Relaxed structures from a DFT study of these cases:
- an O vacancy with added S near the interface of amorphous ZrO2 on amorphous Al2O3
- an O vacancy near the interface of amorphous ZrO2 on amorphous Al2O3

They can include metastable forms and reference structures, such as a clean host or a free molecule. Learned potentials proposed many of the starting structures, and made any amorphous part.

A periodic cell (Al52O157SZr40, charge +4), relaxed in HSE06:
250
Lattice="11 0 0 0 11 0 0 0 23.5601" pbc="T T T"
Al 3.505 7.112 0.032
O 6.612 2.626 0.051
O 0.677 4.516 0.144
Zr 10.937 6.536 0.215
Zr 1.13 9.47 0.327
O 6.809 7.22 0.433
Zr 4.644 2.215 0.488
O 9.637 3.014 0.536
O 2.341 0.125 0.556
O 3.826 5.412 0.6
Zr 8.171 1.676 0.85
O 9.723 7.992 1.133
Zr 7.865 8.832 1.126
Zr 4.413 9.995 1.135
O 1.222 7.673 1.448
O 8.52 10.81 1.387
O 7.415 5.039 1.501
O 4.267 7.769 1.538
O 0.88 1.899 1.645
Zr 5.422 5.772 1.913
O 6.2 9.794 1.891
O 4.305 1.012 2.032
O 5.013 3.618 2.034
Zr 10.985 3.722 2.121
O 10.175 5.639 2.077
O 0.566 9.98 2.261
O 6.971 1.567 2.572
Zr 2.059 0.59 2.76
O 3.187 9.804 2.813
O 1.691 4.287 2.909
Zr 10.695 8.21 2.948
O 8.443 8.974 3.158
Zr 8.398 5.349 3.253
O 6.747 6.721 3.33
O 9.514 3.564 3.543
O 4.024 6.108 3.476
Zr 3.078 7.889 3.462
Zr 7.404 10.758 3.512
Zr 5.239 2.324 3.591
O 1.282 7.154 3.961
O 9.134 0.725 4.079
O 3.363 1.534 4.146
O 6.988 3.904 4.128
O 9.475 6.964 4.297
Zr 2.713 4.806 4.444
O 1.014 0.752 4.451
O 6.019 9.508 4.518
O 4.481 3.861 4.712
Zr 7.544 7.935 4.835
Zr 8.388 2.463 4.904
O 10.925 9 4.916
O 6.577 1.361 5.068
O 3.555 8.156 5.442
Zr 10.421 10.854 5.447
O 1.799 3.311 5.543
O 7.597 5.982 5.638
O 8.455 9.77 5.597
Zr 6.013 4.652 5.894
Zr 0.084 7.128 5.86
Zr 2.434 1.382 5.951
O 1.805 5.856 6.031
O 10.005 1.861 6.226
O 10.381 5.17 6.238
Zr 4.895 9.447 6.238
O 4.232 0.421 6.446
O 7.828 3.498 6.582
O 6.605 8.306 6.669
O 1.336 10.885 6.725
O 4.357 5.647 6.829
O 5.036 3.182 7.105
Zr 0.917 4.13 7.129
Zr 8.628 5.289 7.358
O 1.155 8.072 7.364
Zr 3.002 6.942 7.513
O 9.464 7.338 7.495
Zr 7.88 9.699 7.531
Zr 5.8 1.418 7.611
O 9.983 10.441 7.577
O 7.788 0.812 7.766
O 1.881 2.362 7.893
O 6.651 5.265 7.943
O 5.89 10.295 8.002
O 3.8 8.763 8.057
Zr 9.625 1.534 8.177
O 10.253 3.593 8.335
Zr 0.887 9.878 8.357
O 1.633 5.495 8.465
Zr 5.051 4.446 8.738
O 4.298 1.077 9.122
O 6.181 2.729 9.356
O 8.921 5.549 9.365
O 4.005 6.163 9.414
O 8.341 9.034 9.39
O 0.105 0.78 9.478
Zr 9.688 7.445 9.628
Zr 4.396 10.056 9.591
O 2.307 10.546 9.715
Zr 2.31 1.819 9.818
O 3.432 3.691 9.897
O 0.128 8.807 9.988
O 9.015 2.171 10.061
Zr 9.871 4.02 10.305
O 5.731 8.367 10.276
Zr 2.163 5.338 10.387
O 2.259 7.472 10.402
O 1 3.611 10.534
O 5.945 10.865 10.819
O 10.897 5.941 10.93
Zr 5.539 1.82 10.994
Zr 4.2 7.354 11.102
Zr 7.337 9.262 11.132
S 5.965 5.13 11.325
Zr 10.223 0.936 11.364
O 8.706 7.653 11.404
O 3.644 1.585 11.496
O 3.608 9.235 11.535
O 7.504 5.324 11.576
Zr 1.501 9.063 11.597
O 8.417 10.875 11.722
O 1.235 1.463 11.768
O 10.167 2.968 12.138
O 5.597 3.861 12.186
O 3.228 5.95 12.225
Al 0.921 3.199 12.346
O 10.908 10.181 12.276
O 6.86 1.885 12.644
Al 10.974 6.233 12.681
Al 7.923 6.727 12.687
Al 2.717 1.251 12.96
O 1.121 7.524 12.963
O 7.005 8.276 13.108
Al 7.994 0.69 13.21
O 0.883 4.816 13.17
O 1.972 10.582 13.427
O 9.386 6.075 13.506
O 2.147 2.844 13.615
O 9.684 0.879 13.692
Al 6.739 3.322 13.687
O 4.184 0.578 13.839
Al 2.68 6.614 13.826
Al 0.205 10.762 14.032
O 7.047 5.087 14.079
O 3.181 8.286 14.323
O 8.448 3.05 14.387
Al 3.355 10.061 14.438
O 6.954 10.916 14.37
Al 8.878 4.731 14.582
O 4.446 6.178 14.587
Al 6.795 9.134 14.738
Al 1.478 4.118 14.844
Al 5.522 0.875 14.895
Al 9.973 2.162 14.989
O 5.747 2.682 15.041
O 0.605 1.275 15.115
Al 5.928 5.674 15.312
O 1.983 5.822 15.306
O 5.058 9.522 15.333
O 10.547 4.094 15.367
Al 4.521 7.779 15.383
O 10.684 9.729 15.362
O 6.491 7.382 15.511
O 8.174 9.13 15.858
O 2.868 10.799 15.979
O 2.131 3.176 16.207
O 8.432 5.469 16.17
O 9.328 1.247 16.348
Al 1.966 1.348 16.266
Al 8.204 7.423 16.407
O 9.993 7.221 16.5
Al 9.204 10.441 16.534
O 5.241 0.868 16.672
Al 0.067 8.615 16.694
Al 10.245 5.384 16.807
Al 5.581 2.638 16.876
O 5.929 4.997 16.972
O 4.128 7.447 17.044
Al 2.251 6.315 17.064
Al 4.241 10.424 17.165
O 7.252 2.917 17.45
O 1.592 8.012 17.353
Al 7.65 4.694 17.638
O 0.705 5.614 17.669
Al 8.395 1.647 17.763
O 10.339 9.864 17.799
O 7.925 10.963 17.846
O 2.461 1.511 17.937
O 7.349 7.219 17.919
Al 2.572 3.361 17.957
O 4.447 3.181 18.064
O 3.125 5.181 18.098
Al 5.568 7.709 18.083
O 5.54 9.495 18.135
O 9.542 4.415 18.164
Al 4.822 4.931 18.548
O 3.006 10.114 18.459
Al 2.119 8.696 18.909
Al 6.925 10.175 19.027
O 1.16 3.561 19.118
O 9.064 2.029 19.305
Al 0.18 5.057 19.333
O 5.277 6.557 19.346
O 7.568 5.064 19.38
Al 2.636 0.553 19.499
Al 10.673 10.43 19.456
Al 7.976 6.918 19.622
O 0.831 0.682 19.803
Al 8.814 3.797 19.828
O 9.701 6.835 19.779
O 0.628 9.002 19.832
O 7.59 8.795 19.853
O 2.982 7.955 20.234
O 6.634 0.439 20.299
O 5.087 4.365 20.287
O 1.071 6.253 20.339
O 2.749 2.099 20.417
Al 0.953 2.379 20.412
O 9.401 10.743 20.602
Al 8.248 1.223 20.742
Al 10.965 7.599 20.678
O 10.286 4.142 20.754
O 3.668 10.697 20.834
Al 3.845 3.289 20.93
O 7.86 2.981 21.107
Al 5.634 5.956 21.085
Al 2.633 6.357 21.148
O 7.192 6.871 21.296
Al 3.887 8.939 21.41
Al 5.236 0.265 21.511
O 2.853 4.589 21.535
Al 7.131 8.61 21.543
O 5.024 2.244 21.743
O 5.581 9.37 21.685
O 4.315 6.909 21.924
Al 6.45 3.303 21.987
O 0.461 2.396 22.131
O 0.017 8.124 22.386
Al 9.458 10.536 22.376
O 8.41 0.94 22.511
O 6.281 4.947 22.492
Al 10.317 3.821 22.588
O 8.302 9.229 22.677
O 9.331 5.46 22.913
O 1.971 6.457 22.87
O 3.139 8.897 23.102
O 0.024 10.92 23.066
O 5.092 0.304 23.289
Al 2.457 4.586 23.291
Al 7.622 5.757 23.363
Al 1.273 1.508 23.488
O 2.785 2.789 23.479

A periodic cell (Al52O157SZr40, charge +3, net moment 1 μB), relaxed in HSE06:
250
Lattice="11 0 0 0 11 0 0 0 23.5601" pbc="T T T"
Al 3.271 7.121 0.127
O 0.711 4.501 0.175
Zr 0.008 6.545 0.175
Zr 4.616 2.183 0.406
O 7.111 7.312 0.425
Zr 1.105 9.443 0.384
O 9.616 3.069 0.531
O 2.296 0.119 0.605
O 3.719 5.391 0.587
Zr 8.142 1.768 0.837
O 10.076 8.268 1.052
Zr 8.031 8.933 1.06
Zr 4.474 9.95 1.107
O 1.65 7.547 1.306
O 7.379 5.027 1.523
O 4.358 7.72 1.492
O 8.592 10.929 1.46
O 0.867 1.93 1.678
O 6.307 9.809 1.789
Zr 5.292 5.728 1.925
O 4.34 1.005 1.996
O 4.976 3.607 2.017
O 10.199 5.825 2.098
Zr 0.038 3.789 2.162
O 0.702 9.827 2.383
O 6.965 1.578 2.611
Zr 2.058 0.553 2.756
O 3.284 9.799 2.763
Zr 10.591 8.128 3.057
O 8.485 8.914 3.125
O 1.564 4.248 3.249
Zr 8.321 5.331 3.254
Zr 2.936 7.861 3.307
O 3.882 6.059 3.418
O 6.66 6.65 3.412
Zr 5.191 2.303 3.541
O 9.495 3.586 3.506
Zr 7.456 10.747 3.492
O 1.153 7.17 3.953
O 3.268 1.578 4.089
O 9.095 0.765 4.179
O 7.025 3.976 4.215
O 9.338 6.922 4.391
O 1.01 0.685 4.499
O 6.026 9.481 4.452
O 4.511 3.794 4.729
Zr 2.768 4.822 4.694
Zr 7.445 7.895 4.88
Zr 8.388 2.547 4.982
O 10.783 8.975 5.004
O 6.542 1.419 5.132
O 3.424 8.254 5.276
Zr 10.388 10.858 5.504
O 8.37 9.757 5.604
O 1.986 3.274 5.893
O 7.409 6.05 5.904
Zr 2.432 1.287 5.954
Zr 5.874 4.678 6.027
Zr 10.89 7.08 5.975
O 4.262 0.34 6.113
O 1.545 5.823 6.075
Zr 4.817 9.379 6.115
O 10.09 5.133 6.249
O 10.004 2.02 6.266
O 4.118 5.786 6.395
O 7.609 3.446 6.685
O 6.524 8.354 6.705
O 1.304 10.843 6.805
Zr 0.582 4.074 7.13
Zr 5.852 1.409 7.226
O 4.865 3.172 7.223
O 1.108 8.038 7.373
Zr 2.851 6.831 7.536
Zr 8.421 5.263 7.597
Zr 7.804 9.77 7.556
O 9.905 10.434 7.552
O 7.838 0.84 7.682
O 9.445 7.239 7.693
O 5.772 10.422 7.9
O 0.985 2.283 8.08
O 6.369 5.134 8.129
O 3.824 8.638 8.142
Zr 9.674 1.652 8.284
O 9.85 3.809 8.433
Zr 0.672 9.784 8.38
O 3.558 0.995 8.516
O 1.427 5.407 8.458
Zr 5.036 4.006 9.102
O 5.975 2.088 9.24
O 3.918 5.921 9.276
Zr 4.13 10.268 9.374
O 8.238 9.099 9.466
O 10.856 0.583 9.624
Zr 2.053 1.758 9.699
O 8.55 5.626 9.653
O 3.097 3.553 9.809
O 2.056 10.404 9.779
Zr 9.501 7.417 9.861
O 0.012 8.729 10.049
O 8.973 2.2 10.167
O 2.115 7.374 10.247
Zr 1.941 5.261 10.363
O 0.73 3.638 10.59
Zr 9.603 4.082 10.617
O 5.862 10.538 10.597
Zr 4.066 7.249 10.803
O 10.746 6.007 11.041
O 6.203 7.727 10.975
Zr 5.782 1.537 11.124
O 5.672 3.762 11.071
O 3.823 1.245 11.243
O 3.661 9.136 11.207
Zr 7.522 9.623 11.3
Zr 10.164 0.936 11.524
Zr 1.492 9.049 11.511
O 1.337 1.447 11.7
O 8.759 7.937 11.716
O 8.099 0.455 11.906
O 3.249 5.985 12.093
S 6.309 6.614 12.106
O 8.329 4.439 12.19
O 10.241 2.772 12.346
Al 0.959 3.157 12.349
O 10.909 10.158 12.312
Al 6.684 3.945 12.456
Al 2.841 1.195 12.796
Al 10.95 6.273 12.813
O 6.572 2.236 12.907
O 1.214 7.518 12.975
O 0.889 4.799 13.123
Al 8.048 7.509 13.341
O 7.295 9.168 13.27
O 2.136 10.488 13.306
O 2.326 2.852 13.476
Al 8.07 1.415 13.615
O 9.362 6.297 13.726
O 4.306 0.649 13.8
Al 2.825 6.643 13.765
O 9.766 0.773 13.854
O 6.716 4.788 14
O 3.622 8.242 14.084
Al 0.32 10.716 14.059
Al 8.526 4.651 14.203
Al 3.566 10.027 14.363
O 8.642 2.896 14.504
O 4.504 5.998 14.584
O 7.034 0.495 14.738
Al 1.609 4.074 14.797
Al 5.46 1.314 14.949
O 6.951 7.402 14.949
Al 6.957 9.725 14.911
O 0.843 1.226 15.035
Al 10.234 2.176 15.071
O 2.058 5.823 15.214
Al 4.987 7.643 15.18
Al 5.496 4.751 15.279
O 10.86 3.906 15.396
O 5.243 9.548 15.374
O 10.848 9.679 15.4
O 5.261 3.004 15.464
O 8.293 9.243 15.939
O 3 10.729 15.893
O 8.463 5.264 15.994
O 2.386 3.153 16.147
Al 2.168 1.306 16.205
Al 8.259 7.397 16.241
O 10.022 7.128 16.427
O 9.666 1.285 16.508
Al 10.261 5.205 16.61
Al 9.394 10.492 16.588
Al 0.108 8.503 16.699
O 5.196 0.914 16.754
O 4.469 7.494 16.848
Al 2.224 6.227 16.978
O 5.899 4.907 17.062
Al 4.359 10.321 17.084
Al 5.508 2.598 17.234
O 1.676 7.92 17.33
O 7.255 2.857 17.523
Al 7.691 4.658 17.53
O 0.718 5.494 17.538
Al 8.55 1.712 17.776
O 7.392 7.215 17.761
O 10.422 9.753 17.828
O 8.065 0.034 17.857
O 2.504 1.504 17.909
Al 2.559 3.357 17.946
O 3.219 5.185 18.005
O 9.577 4.356 18.089
Al 5.678 7.762 18.065
O 5.65 9.541 18.149
O 3.063 10.073 18.375
O 4.415 3.159 18.527
Al 4.907 5.039 18.621
Al 2.191 8.661 18.875
Al 7.043 10.221 18.997
O 1.187 3.542 19.119
Al 0.171 5.045 19.238
O 7.63 5.112 19.267
O 9.127 2.089 19.359
O 5.332 6.646 19.365
Al 2.686 0.497 19.454
Al 8.034 6.923 19.52
Al 10.729 10.386 19.454
O 9.767 6.827 19.691
O 0.877 0.644 19.761
Al 8.824 3.851 19.812
O 7.679 8.796 19.78
O 0.718 8.982 19.832
O 1.159 6.235 20.167
O 3.064 7.921 20.186
O 6.699 0.444 20.291
O 2.768 2.012 20.438
Al 1.011 2.326 20.4
O 5.301 4.455 20.394
Al 3.971 3.235 20.604
Al 0.048 7.548 20.611
O 9.447 10.795 20.567
Al 8.264 1.302 20.746
O 10.285 4.23 20.745
O 3.73 10.624 20.773
Al 2.699 6.313 21.048
O 7.844 3.063 21.101
Al 5.685 6.069 21.177
O 7.274 6.9 21.233
O 2.972 4.523 21.378
Al 3.951 8.869 21.424
Al 5.263 0.252 21.457
Al 7.234 8.636 21.49
O 5.053 2.232 21.622
O 5.657 9.35 21.686
Al 6.38 3.432 21.898
O 4.306 6.941 21.965
O 0.449 2.407 22.107
O 0.08 8.06 22.32
Al 9.525 10.629 22.319
O 8.464 1.009 22.51
Al 10.328 3.837 22.57
O 6.314 5.045 22.588
O 8.401 9.309 22.612
O 1.932 6.338 22.693
O 9.395 5.489 22.945
Al 2.473 4.529 23.135
O 3.116 8.909 23.093
O 0.059 10.942 23.076
O 5.048 0.299 23.233
Al 7.696 5.754 23.436
Al 1.248 1.511 23.501
O 6.562 2.657 23.543
O 2.753 2.753 23.452

A periodic cell (Al52O157SZr40, charge +3, net moment 1 μB), relaxed in HSE06:
250
Lattice="11 0 0 0 11 0 0 0 23.5601" pbc="T T T"
Al 3.523 7.118 0.017
O 6.6 2.658 0.098
O 0.689 4.543 0.178
Zr 10.974 6.569 0.225
Zr 1.096 9.482 0.383
Zr 4.616 2.233 0.493
O 9.635 3.053 0.544
O 6.92 7.261 0.45
O 2.302 0.139 0.581
O 3.836 5.396 0.573
Zr 8.172 1.726 0.899
O 9.849 8.13 1.083
Zr 7.925 8.877 1.088
Zr 4.418 10 1.127
O 8.549 10.861 1.415
O 7.396 5.029 1.542
O 1.316 7.651 1.512
O 4.295 7.748 1.515
O 0.86 1.93 1.678
O 6.23 9.811 1.838
O 4.317 1.01 2.034
Zr 5.363 5.727 1.958
O 4.986 3.603 2.06
O 10.164 5.725 2.115
Zr 10.997 3.776 2.163
O 0.566 9.946 2.324
O 6.978 1.56 2.653
Zr 2.011 0.568 2.781
O 3.177 9.792 2.757
O 1.644 4.304 3.036
Zr 10.649 8.138 2.999
O 8.419 8.918 3.14
Zr 8.345 5.314 3.315
Zr 2.947 7.849 3.336
O 3.926 6.079 3.435
O 6.655 6.648 3.397
O 9.478 3.541 3.542
Zr 7.391 10.708 3.514
Zr 5.188 2.276 3.61
O 1.184 7.1 4.003
O 3.303 1.491 4.149
O 9.073 0.689 4.15
O 6.962 3.876 4.162
O 9.396 6.932 4.334
O 0.956 0.709 4.479
O 5.998 9.48 4.487
Zr 2.709 4.825 4.581
O 4.448 3.806 4.699
Zr 8.341 2.44 4.943
Zr 7.475 7.885 4.859
O 10.843 8.95 4.948
O 6.49 1.353 5.171
O 3.438 8.212 5.289
Zr 10.372 10.801 5.495
O 1.78 3.274 5.599
O 8.395 9.697 5.626
O 7.568 5.923 5.677
Zr 5.924 4.669 5.899
Zr 10.968 7.054 5.908
Zr 2.353 1.324 5.97
O 1.634 5.797 6.085
O 10.23 5.077 6.226
Zr 4.802 9.375 6.165
O 9.965 1.849 6.272
O 4.16 0.348 6.378
O 4.195 5.707 6.507
O 7.694 3.406 6.636
O 6.527 8.244 6.656
O 1.254 10.823 6.755
O 4.9 3.155 7.119
Zr 0.748 4.027 7.146
Zr 8.539 5.149 7.45
O 1.09 8.017 7.363
Zr 5.763 1.361 7.472
Zr 2.887 6.86 7.506
O 9.448 7.187 7.602
Zr 7.803 9.642 7.564
O 9.895 10.378 7.585
O 7.737 0.754 7.8
O 1.726 2.283 7.913
O 6.479 5.242 7.917
O 5.824 10.267 7.92
O 3.771 8.661 7.999
Zr 9.569 1.491 8.241
O 10.059 3.576 8.363
Zr 0.759 9.802 8.387
O 1.514 5.371 8.473
Zr 4.994 4.268 8.788
O 4.204 1.016 8.999
O 3.92 6.031 9.253
O 6.143 2.646 9.356
O 8.301 8.925 9.399
O 0.039 0.676 9.493
O 8.745 5.448 9.463
Zr 4.344 10.019 9.498
Zr 9.549 7.319 9.695
O 2.242 10.442 9.677
Zr 2.284 1.725 9.803
O 3.322 3.62 9.914
O 0.024 8.703 10.019
O 9.001 2.076 10.141
O 5.696 8.29 10.189
O 2.184 7.372 10.284
Zr 2.05 5.236 10.376
Zr 9.709 3.921 10.499
O 0.88 3.552 10.576
O 5.912 10.769 10.7
Zr 4.141 7.264 10.884
Zr 5.628 1.69 11.022
O 10.806 5.942 10.97
Zr 7.248 9.18 11.156
S 5.977 5.058 11.281
Zr 10.189 0.82 11.422
O 3.732 1.486 11.442
O 8.236 7.34 11.449
O 3.587 9.141 11.396
Zr 1.514 8.995 11.533
O 8.426 10.813 11.52
O 1.34 1.366 11.707
O 8.222 4.29 11.858
O 5.668 3.783 12.148
O 3.317 5.95 12.164
O 10.268 2.684 12.338
O 10.96 10.077 12.299
Al 0.982 3.071 12.363
Al 8.03 5.934 12.47
O 6.872 1.678 12.712
Al 0.068 6.202 12.71
Al 2.796 1.204 12.921
O 1.243 7.478 12.94
O 0.966 4.75 13.099
Al 7.83 0.189 13.199
O 7.067 9.43 13.199
O 2.055 10.543 13.408
Al 7.041 3.311 13.492
O 9.503 6.076 13.506
O 2.246 2.793 13.597
O 9.536 0.55 13.707
O 4.287 0.596 13.829
Al 2.846 6.646 13.79
O 7.184 5.144 13.942
Al 0.268 10.659 14.02
O 3.361 8.322 14.255
O 8.615 3.103 14.425
O 4.56 6.19 14.529
Al 3.437 10.099 14.455
Al 9.098 4.765 14.646
O 7.066 0.257 14.837
Al 9.881 1.909 14.802
Al 1.505 4.198 14.823
Al 5.576 1.176 14.857
O 0.588 1.281 14.965
O 5.872 2.942 14.96
Al 6.797 9.47 14.961
Al 6.056 5.674 15.21
O 2.102 5.886 15.267
O 6.571 7.469 15.348
O 10.699 4.42 15.415
Al 4.66 7.799 15.351
O 10.765 9.731 15.412
O 5.05 9.6 15.499
O 2.855 10.884 15.937
O 8.213 9.208 15.971
O 8.434 5.542 16.142
Al 1.94 1.414 16.193
O 2.129 3.229 16.173
O 9.461 1.299 16.395
Al 8.217 7.476 16.354
O 5.169 1.1 16.615
O 10.003 7.298 16.551
Al 9.244 10.513 16.59
Al 5.635 2.858 16.818
Al 10.326 5.513 16.833
Al 0.103 8.661 16.755
O 5.963 5.022 16.913
Al 2.334 6.394 17.036
O 4.204 7.444 17.002
Al 4.282 10.566 17.091
O 7.32 3.016 17.428
O 1.662 8.089 17.354
Al 7.697 4.786 17.622
Al 8.458 1.751 17.745
O 0.781 5.735 17.7
O 10.376 9.923 17.843
O 7.965 0.08 17.878
O 2.429 1.573 17.89
Al 2.598 3.412 17.925
O 7.337 7.272 17.869
O 4.478 3.266 18.062
O 3.153 5.24 18.09
Al 5.576 7.811 18.091
O 5.562 9.606 18.126
O 9.605 4.545 18.187
O 3.059 10.192 18.422
Al 4.847 5.015 18.531
Al 2.173 8.779 18.907
Al 6.939 10.281 19.019
O 1.194 3.617 19.116
O 9.076 2.136 19.315
Al 0.23 5.108 19.322
O 5.297 6.635 19.336
O 7.593 5.144 19.365
Al 2.661 0.62 19.451
Al 10.711 10.495 19.484
Al 7.985 7.009 19.588
O 0.869 0.746 19.816
Al 8.84 3.895 19.842
O 9.703 6.97 19.795
O 7.592 8.884 19.819
O 0.685 9.075 19.853
O 3.017 8.005 20.229
O 6.652 0.515 20.322
O 5.12 4.447 20.275
O 2.801 2.155 20.377
Al 1.003 2.438 20.417
O 1.089 6.307 20.35
O 9.431 10.844 20.616
Al 8.267 1.315 20.749
Al 0.002 7.666 20.68
O 10.316 4.225 20.773
O 3.677 10.749 20.823
Al 3.895 3.349 20.884
O 7.894 3.07 21.142
Al 5.675 6.016 21.077
Al 2.659 6.391 21.136
O 7.198 6.955 21.254
Al 3.889 9.002 21.419
Al 5.24 0.32 21.507
O 2.862 4.609 21.517
Al 7.149 8.683 21.511
O 5.589 9.421 21.693
O 5.046 2.316 21.753
O 4.331 6.929 21.923
Al 6.481 3.35 22.037
O 0.472 2.436 22.131
O 0.083 8.153 22.397
Al 9.461 10.628 22.383
O 8.405 1.016 22.535
O 6.332 5.008 22.499
Al 10.326 3.857 22.599
O 8.328 9.299 22.642
O 1.986 6.465 22.866
O 9.359 5.502 22.954
O 3.14 8.918 23.11
O 0.016 10.966 23.105
O 5.051 0.344 23.278
Al 2.457 4.594 23.269
Al 7.656 5.76 23.438
Al 1.243 1.529 23.513
O 2.76 2.799 23.492
